Calculated properties

MACE-MPA-0 (machine-learned potential) predicts that a neutral missing Cu atom (site 2 of 5) in SrMgCu10 in Pmmm, orthorhombic (pure-element reservoirs, 24-atom supercell) has a formation energy of 0.97 eV. MS1 gives the (10-10) surface plane of TaReSi in P-62m, hexagonal (5.9 Å thin film) a work function Φ of 4.55 eV. DFT (LDA) gives Ru on the Ni site in beta-NiAl (substitution level 1/16) a DOS within ~0.4 eV of E_F of 0.438 states/eV per atom. DFT (r2SCAN) gives Sr on the Ca site in Ba2CaMg3 in P4/mmm, tetragonal (substitution level 1/4) a cell parameter a of 4.271 Å, a lattice constant c of 12.72 Å, a ⟨d_NN⟩ (dopant site, 8-fold coordination) of 3.582 Å and a relative change in mean atomic volume of 1.379 %. HSE06+D3(BJ) predicts that a sheet of NiTa2Se6 in C2/m (2 layers) has a theoretical E_gap of 0.00 eV. optB88-vdW predicts that a neutral Ba interstitial in Ba2Zn3Ga4Sn in P-4m2, tetragonal (pure-element reservoirs, 30-atom supercell) (remark: doubtful: it includes the strain energy of another functional's geometry) has a formation energy of 2.76 eV. DFT-PBEsol predicts that SrPtTe in Cmcm, orthorhombic has a VRH shear modulus G of 27.94 GPa, a VRH Young's modulus of 73.69 GPa, a Poisson's ratio ν_H in the Hill approximation of 0.319, a polycrystalline P-wave velocity of 3.450 km s⁻¹, a polycrystalline transverse sound velocity of 1.779 km s⁻¹ and a θ_D from the mean sound velocity of 200.9 K. DFT-PBEsol predicts that a neutral Sb vacancy (site 1 of 2) in Sc4Sb2PS in P2/m (32-atom cell) has a DOS within ~0.4 eV of E_F of 0.456 states/eV per atom.